Calculated properties

| crystal | case | method | remark | result |
|---|---|---|---|---|
| Ge–Si bond oxidation in GeH2(OH)-SiH3 (SiGe model cluster) by aqueous ClO⁻ | 3 extra explicit H2O, [etchant] = 1 M, multistep oxidation, not the lowest path found | ωB97M-V/SMD//B3LYP-D4 | this method missed its lab check; only the oxidant's O transfer was searched, and its Cl transfer may be much faster; ωB97M-V's barriers for Ge and SiGe are far above those from measured etch rates | activation free energy at 25 °C (largest rise from the reactants or any earlier minimum) 50.0 kJ/mol |
| cleavage of the Si–O bond by aqueous OH⁻ in the Si(OH)3-OSiH3 cluster model of SiO2 | explicit solvation by 6 further H2O, 1 mol dm⁻³ etchant, by an associative mechanism | r2SCAN-D4/SMD//B3LYP-D4 | this method missed its lab check | activation free energy at 25 °C (largest rise from the reactants or any earlier minimum) 56.2 kJ/mol; log10 of the reaction rate per bond in 1/s from the Eyring equation at 25 °C with 1 M etchant 3.0 |
| SiON wet-etch step in which H3PO4 cleaves the Si-O bond of the model cluster SiF3-OSi(NH2)3 in water | explicit solvation by 3 further H2O, 1 mol dm⁻³ etchant, by an associative mechanism | LC-ωPBE-D3(BJ)/SMD//B3LYP-D4 | this method missed its lab check | activation free energy at 25 °C (largest rise from the reactants or any earlier minimum) 28.6 kJ/mol; log10 of the reaction rate per bond in 1/s from the Eyring equation at 25 °C with 1 M etchant 7.8 |
| cleavage of the Si–O bond by HF in water for the SiF3-OSiH3 cluster model of SiO2 | explicit solvation by 2 further H2O, 1 mol dm⁻³ etchant, by an associative mechanism | ωB97M-V/SMD//B3LYP-D4 | this method missed its lab check | activation free energy at 25 °C (largest rise from the reactants or any earlier minimum) 42.5 kJ/mol; log10 of the reaction rate per bond in 1/s from the Eyring equation at 25 °C with 1 M etchant 5.4; log10 k_Eyring (second order, per bond, k in L mol⁻¹ s⁻¹, dilute limit, 25 °C) 5.4 |
| the aqueous cleavage of the Ti-N bond of Ti(OH)3-NHTi(OH)3 (a cluster model of the oxidised surface of a nitride of Ti) by NH3 | 3 further explicit waters, etchant at 1 mol/L, a path on which the metal first binds the new group | r2SCAN-D4/SMD//B3LYP-D4 | this method missed its lab check; the metal has fewer neighbors than in many solids, so may react far more easily than its film; the metal may hold too few waters; ωB97M-V's barriers on metals are below measured ones; forms with a further bridge, which can be much lower, were left out | activation free energy at 25 °C (largest rise from the reactants or any earlier minimum) 29.9 kJ/mol; log10 of the reaction rate per bond in 1/s from the Eyring equation at 25 °C with 1 M etchant 7.6 |
| aqueous-phase oxidation by the ClO⁻ anion of the Ge–H bond in SiGe modeled as a GeH2(SiH3)–H cluster | oxidation in a single elementary step, 1 molar etchant, 3 more waters included explicitly | r2SCAN-D4/SMD//B3LYP-D4 | this method missed its lab check; B3LYP-D4 and ωB97M-V disagree, so the saddle may be misplaced; only the oxidant's O transfer was searched, and its Cl transfer may be much faster; ωB97M-V's barriers for Ge and SiGe are far above those from measured etch rates | activation free energy at 25 °C (largest rise from the reactants or any earlier minimum) 77.5 kJ/mol; log10 of the reaction rate per bond in 1/s from the Eyring equation at 25 °C with 1 M etchant -0.8 |
| aqueous-phase scission of the Si-N linkage of the cluster Si(NHSiH3)2(OH)-NHSiH3 (model for Si3N4) by AcOH | explicit solvation by 3 further H2O, 1 mol dm⁻³ etchant, by an associative mechanism | ωB97M-V/C-PCM//B3LYP-D4 | this method missed its lab check; ωB97M-V's Si-N barriers are far below those from measured etch rates | activation free energy at 25 °C (largest rise from the reactants or any earlier minimum) 65.4 kJ/mol; log10 of the reaction rate per bond in 1/s from the Eyring equation at 25 °C with 1 M etchant 1.3 |
| aqueous oxidation of the Si-Si bond of Si(OSiH3)(SiH3)2-SiH3 (a cluster model of silicon under its native oxide) by HO2⁻ | 3 extra explicit H2O, [etchant] = 1 M, multistep oxidation, not the lowest path found | ωB97M-V/C-PCM//B3LYP-D4 | this method missed its lab check | activation free energy at 25 °C (largest rise from the reactants or any earlier minimum) 25.1 kJ/mol |